{"formula": "LuScTe2BrCl", "sg": "Pmm2", "xc": "rVV10", "remark": "without LO-TO splitting", "highest phonon wavenumber at q = 0 (without LO–TO splitting) [cm-1]": 259}